Simulation summary

| crystal | case | functional | remark | C_Q(¹⁷O) [MHz] |
|---|---|---|---|---|
| amorphous InGaZnO4 quenched at 270 K/ps | O atom (bonded to 1 In, 2 Ga and 1 Zn at 1.91 to 2.23 Å), quenched sample no. 7, free of defects | HSE06 on r2SCAN geometries | such values missed their lab check; a learned potential made the glass | -2.09 |